Calculated properties

Formula, Case, Method, Remark, ²⁹Si Fermi contact term [MHz], Silicon-29 dipolar hyperfine coupling constant (A∥ − A_iso)/2 [MHz]
diamond cubic Si, "substitutional Sc (Sc_Si), charge 0, spin 1/2, about Cs symmetry, nucleus: Si with 4 Si at 2.35 to 2.36 Å, 7.19 Å from the atom with the most spin", DD-PBE0 on HSE06 geometries, sensitive to the k-mesh; the isotropic part lacks core polarization, -3.40, -1.26
4H-SiC, "B–O complex (B_Si–O_i), 4H polytype, charge 0, spin 1/2, on the hexagonal site of Si, about C1 symmetry, nucleus: Si with 4 C at 1.87 to 1.89 Å, 4.52 Å from the atom with the most spin", PBEsol on HSE06 geometries, the isotropic part lacks core polarization, -10.8, -1.69